Computed values

Calculations on rhombohedral C3I3N3 [R-3c] (under 1.5 GPa pressure) with r2SCAN+rVV10 (remark: doubtful) yield a mh* (harmonic average over directions) of 2.202 m_e.
With HSE06+D3(BJ), we obtain for triclinic C6H6N2O2Te [P-1] an average volume per atom of 11 Å3/atom.
With r2SCAN, we obtain for orthorhombic FePtPd3Ir3 [Pmm2] a volumetric mass density of 16.50 g/cm³, an average nearest-neighbor distance ⟨dNN⟩ of 2.695 Å, a lattice parameter a of 3.860 Å, a b-axis length of 3.863 Å, a unit-cell parameter c of 7.742 Å and a mean bond length between the Ir site and its 12 nearest neighbours of 2.728 Å.
Calculations on orthorhombic Pb2GeZnTe4 [Cmmm] with r2SCAN yield an average volume per atom of 31 Å3/atom.
Calculations on In2GaAlP4 [R3m] with PBEsol yield a mh* (harmonic average over directions) of 0.210 m_e.
Calculations on orthorhombic PdGe (palladium monogermanide) [Cmcm] with vdW-DF3-opt2 yield a DOS within ~0.2 eV of EF of 0.429 states/eV per atom.
Calculations on Lu6O3N2 [C2/m] with SevenNet-l3i5 (machine-learned potential) yield an average volume per atom of 14 Å3/atom.
Calculations on cubic ZrRuCo4 [F-43m] (+2% (001) biaxial strain) with SevenNet-0 (machine-learned potential) yield an average volume per atom of 13 Å3/atom.
With HSE06, we obtain for hexagonal Y3CuSnSe7 [P6_3] (fixed La3CuSnSe7 cell) a calculated band-gap energy of 2.3 eV.
Calculations on trigonal HfVZr3S10 [P3m1] with PBE0-1/3 yield a highest spin magnetic moment among all atomic sites of 1.202 Bohr magnetons.
Calculations on hexagonal TiS2 (titanium disulfide) [P6_3/mmc] with HSE06+D3(BJ) (remark: doubtful: it includes the strain energy of another functional's geometry) yield an energy relative to the 1T phase of 161.9 meV/atom.
Calculations on orthorhombic Ti3Cr5 [Cmmm] with MGGAC yield a DOS within ~0.2 eV of EF of 1.518 states/eV per atom.
With SG4, we obtain for monoclinic C6H7NTe3 [P2_1/m] (remark: doubtful) a mh* (harmonic average over directions) of 0.631 m_e.
With MS1, we obtain for rhombohedral ordered Ge0.8Si0.2C [R3m] (remark: doubtful: it includes the strain energy of another functional's geometry) an enthalpy of formation of 0.8 eV/atom.
With PBEsol, we obtain for Mg2Zn3Se5 [Imm2] (on the lattice of Mg2Zn3S5) a conduction-band effective mass of 0.15 m_e.
Calculations on TaGe [Immm] with PBEsol yield an average volume per atom of 17 Å3/atom.
With PBEsol, we obtain for rhombohedral ordered Rb0.8Cs0.2H [R-3m] (remark: doubtful) a conduction-band effective mass of 0.50 m_e.
Calculations on rhombohedral Ge2AlTaO6 [R-3] (R-3-type order, 100% pairs of dissimilar atoms) with HSEsol yield a calculated band-gap energy of 3.1 eV.
Calculations on trigonal PbTiAs2O8 [P-3] with PBEsol yield a photon energy at which the absorption coefficient reaches 10 μm⁻¹ of 3.072 eV, a power reflection coefficient at 589 nm of 17.25 %, a real part of the complex refractive index at 589 nm of 2.421, an imaginary refractive index (589 nm) of 0.000, a real part of the complex refractive index at 193 nm of 1.829 and an imaginary refractive index (193 nm) of 1.577.
With OFR2, we obtain for cubic Co7Sn [Fm-3m] a net spin moment of 1.3 μ_B/atom.
Calculations on orthorhombic InAl2Sb3 [Imm2] with r2SCAN+D3(BJ) yield a calculated Eg^dir of 1.266 eV.
With r2SCAN, we obtain for tetragonal ordered Mg0.6Hg0.4S [I-4m2] (fixed Mg3Hg2Se5 cell) a calculated Eg^dir of 1.065 eV.
Calculations on orthorhombic Fr3RbBrCl3 [Amm2] with PBEsol yield an arithmetic mean of the Voigt and Reuss shear moduli of 6.30 GPa, a polycrystalline Young's modulus (Hill) of 16.47 GPa, a median energy of optical excitations of 9.687 eV, a νH of 0.307 and a polycrystalline longitudinal sound velocity of 2.225 km s⁻¹.
Calculations on CoCN2 [P63/mmc] with r2SCAN yield a lattice parameter a of 2.989 Å, a unit-cell parameter c of 9.144 Å, a volumetric mass density of 4.646 g/cm³ and an average nearest-neighbor distance ⟨dNN⟩ of 1.430 Å.